First-principles data

- Ti2Se9 (P-1), (01-1) surface plane, terminated by 3 Se over Se: r2SCAN+rVV10 change in distance of the outermost Se atoms from the slab midplane on relaxation 0.03 Å